Calculated properties

Q: What does DFT (r2SCAN) give for Cu3ZrO4 [Pm-3m]?
A: The cell volume per atom is 10 Å^3/atom.

Task: estimate the hybrid DFT (HSE06) result for Mg2FeH6 [Fm-3m].
Answer: computed electronic band gap 4.2 eV

Task: estimate the DFT (r2SCAN) result for La2PdIrO6 [Pbca].
Answer: maximum local magnetic moment 0.45 μB, magnetization 0.00 T and lowest energy among non-FM spin configurations, referenced to FM -4 meV per magnetic atom

Task: estimate the r2SCAN+rVV10 result for V3Te2Se [C2/m].
Answer: mass per unit volume 6.39 g/cm³, energy above the lowest-energy combination of other phases 25 meV atom⁻¹ and E_coh per atom 4.50 eV atom⁻¹

Q: What does r2SCAN+U give for Ga3VO6 [C2/m] (remark: the magnetic order is undecided)?
A: The maximum local magnetic moment is 1.61 μB and the magnetization is 0.23 T.

Task: estimate the r2SCAN+rVV10 result for V2OS3 [Pm] (remark: the magnetic order is undecided).
Answer: net magnetic moment μ 0.0 μB per atom

Task: estimate the DFT (r2SCAN) result for BaCr5Fe3 [P-3m1].
Answer: computed electronic band gap 0.0 eV

Q: What does DFT (r2SCAN) give for Ba3O2(O2) [Cmcm]?
A: The net magnetic moment μ is 0.0 μB per atom.

Task: estimate the r2SCAN+rVV10 result for CuCo2Se3 [Cmcm].
Answer: ΔH_f -0.1 eV atom⁻¹

Q: What does r2SCAN+rVV10 give for Ge2SiS6 [P42/m]?
A: The computed smallest direct band-gap energy E_g,dir is 2.50 eV.

Q: What does DFT (r2SCAN) give for SrYGaTe4 [P-31m]?
A: The ΔH_f is -1.3 eV atom⁻¹.

Task: estimate the r2SCAN+U+rVV10 result for AuCr2SbO4 [P3].
Answer: mass per unit volume 7.37 g/cm³ and energy above the lowest-energy combination of other phases 55 meV atom⁻¹

Q: What does DFT (r2SCAN) give for Ca3LaFe4Sn12 [Pm-3n]?
A: The computed electronic band gap is 0.0 eV.

Q: What does DFT (r2SCAN) give for Cr2Si [P42/mmc]?
A: The cell volume per atom is 12 Å^3/atom.

Q: What does hybrid DFT (HSE06) give for AgAsTeO6 [P-31c]?
A: The computed smallest direct band-gap energy E_g,dir is 2.13 eV and the computed E_g (with SOC) is 2.08 eV.

Q: What does DFT (r2SCAN) give for Lu3O4 [C2/c]?
A: The computed smallest direct band-gap energy E_g,dir is 1.72 eV.